{"formula": "Al2Sn3SiO11", "sg": "P1, No. 1", "xc": "HSE06+D3(BJ)", "volume [Å^3/atom]": 14.1}
{"formula": "Mo2Co", "sg": "I4/mcm", "xc": "DFT (PBEsol)", "incompressibility [GPa]": 285}